Calculations on tantalum oxide nitride in I4$_1$md (300 K) with DFT-r2SCAN yield a median MFP of heat-carrying phonons of 45 nm, a median v$_g$ of heat-carrying phonons of 2.8 km/s and a median heat-carrier lifetime of 13 ps. With r2SCAN+rVV10, we obtain for Mn2HfTe4 in C2/m (at 600 K) a median MFP of heat-carrying phonons of 5.7 nm, a median v$_g$ of heat-carrying phonons of 1.7 km/s and a median heat-carrier lifetime of 3.5 ps. Calculations on Y6MnSi2S14 in P3 (at 600 K) with DFT-r2SCAN yield a median MFP of heat-carrying phonons of 16 nm, a median v$_g$ of heat-carrying phonons of 3.1 km/s and a median heat-carrier lifetime of 4.5 ps. Calculations on BaSn$_2$O$_3$ in Cmcm (300 K) with DFT-r2SCAN yield a median MFP of heat-carrying phonons of 5.6 nm, a median v$_g$ of heat-carrying phonons of 1.8 km/s and a median heat-carrier lifetime of 4.1 ps. Calculations on NaLiNi(PO$_4$)F in P2$_1$/c (300 K) with r2SCAN+U yield a median MFP of heat-carrying phonons of 16 nm, a median v$_g$ of heat-carrying phonons of 3.3 km/s and a median heat-carrier lifetime of 4.4 ps. With DFT-r2SCAN, we obtain for Ba3MgPtO6 in R-3c (at 600 K) a median MFP of heat-carrying phonons of 15 nm, a median v$_g$ of heat-carrying phonons of 2.5 km/s and a median heat-carrier lifetime of 5.1 ps. Calculations on monostrontium ruthenate in C2/m (600 K) with DFT-r2SCAN yield a median MFP of heat-carrying phonons of 14 nm, a median v$_g$ of heat-carrying phonons of 3.3 km/s and a median heat-carrier lifetime of 4.1 ps. With DFT-r2SCAN, we obtain for BaCaMg$_2$Si$_2$ in P$\bar{3}$m1 (300 K) a median MFP of heat-carrying phonons of 13 nm, a median v$_g$ of heat-carrying phonons of 2.7 km/s and a median heat-carrier lifetime of 5.7 ps. Calculations on BeIn$_2$S$_4$ in I$\bar{4}$2m (600 K) with DFT-r2SCAN yield a median MFP of heat-carrying phonons of 98 nm, a median v$_g$ of heat-carrying phonons of 2.6 km/s and a median heat-carrier lifetime of 33 ps. With DFT-r2SCAN, we obtain for Ag$_2$PdPt$_3$S$_8$ in P2/m (300 K) a median MFP of heat-carrying phonons of 81 nm, a median v$_g$ of heat-carrying phonons of 2.0 km/s and a median heat-carrier lifetime of 33 ps. With r2SCAN+rVV10, we obtain for WZ indium monoarsenide (600 K) a median MFP of heat-carrying phonons of 150 nm, a median v$_g$ of heat-carrying phonons of 2.1 km/s and a median heat-carrier lifetime of 68 ps. With r2SCAN+U, we obtain for nickel orthoarsenate in P$\bar{1}$ (300 K) a median MFP of heat-carrying phonons of 18 nm, a median v$_g$ of heat-carrying phonons of 3.3 km/s and a median heat-carrier lifetime of 4.7 ps. With DFT-r2SCAN, we obtain for Ga$_2$SbP in I$\bar{4}$2d (600 K) a median MFP of heat-carrying phonons of 140 nm, a median v$_g$ of heat-carrying phonons of 2.4 km/s and a median heat-carrier lifetime of 53 ps. Calculations on ZnInGaO4 in Cmcm (at 600 K) with DFT-r2SCAN yield a median MFP of heat-carrying phonons of 34 nm, a median v$_g$ of heat-carrying phonons of 3.2 km/s and a median heat-carrier lifetime of 9.4 ps. With DFT-r2SCAN, we obtain for BaYInO$_4$ in P2$_1$/c (600 K) a median MFP of heat-carrying phonons of 26 nm, a median v$_g$ of heat-carrying phonons of 2.7 km/s and a median heat-carrier lifetime of 8.5 ps. Calculations on Rb$_2$CoS$_2$ in Ibam (300 K) with r2SCAN+rVV10 yield a median MFP of heat-carrying phonons of 17 nm, a median v$_g$ of heat-carrying phonons of 1.8 km/s and a median heat-carrier lifetime of 7.8 ps. With DFT-r2SCAN, we obtain for alpha-YDS in P$\bar{1}$ (600 K) a median MFP of heat-carrying phonons of 3.2 nm, a median v$_g$ of heat-carrying phonons of 2.6 km/s and a median heat-carrier lifetime of 1.2 ps. With r2SCAN+rVV10, we obtain for AgMn$_2$InTe$_4$ in I$\bar{4}$2m (300 K) a median MFP of heat-carrying phonons of 80 nm, a median v$_g$ of heat-carrying phonons of 1.5 km/s and a median heat-carrier lifetime of 50 ps. Calculations on Ba$_2$S$_3$ in I4$_1$md (300 K) with r2SCAN+rVV10 yield a median MFP of heat-carrying phonons of 6.5 nm, a median v$_g$ of heat-carrying phonons of 1.6 km/s and a median heat-carrier lifetime of 3.2 ps. Calculations on WMo$_3$Te$_4$S$_4$ in P$\bar{6}$m2 (600 K) with r2SCAN+rVV10 yield a median MFP of heat-carrying phonons of 81 nm, a median v$_g$ of heat-carrying phonons of 2.7 km/s and a median heat-carrier lifetime of 20 ps. Calculations on BeCN$_2$ in I$\bar{4}$m2 (300 K) with DFT-r2SCAN yield a median MFP of heat-carrying phonons of 38 nm, a median v$_g$ of heat-carrying phonons of 6.0 km/s and a median heat-carrier lifetime of 6.6 ps. Calculations on CaCuMg14O16 in Pmmm (at 300 K) with DFT-r2SCAN yield a median MFP of heat-carrying phonons of 190 nm, a median v$_g$ of heat-carrying phonons of 5.7 km/s and a median heat-carrier lifetime of 35 ps. Calculations on MgBe$_2$Se$_3$ in Cc (600 K) with DFT-r2SCAN yield a median MFP of heat-carrying phonons of 61 nm, a median v$_g$ of heat-carrying phonons of 2.7 km/s and a median heat-carrier lifetime of 20 ps. With r2SCAN+rVV10, we obtain for 4H-stannic sulfide (300 K) a median MFP of heat-carrying phonons of 62 nm, a median v$_g$ of heat-carrying phonons of 3.0 km/s and a median heat-carrier lifetime of 16 ps.